First-principles data

Calculations on Zn2GaPN4 (No. 82) with HSEsol yield a net spin moment of 0.0 μ_B/atom.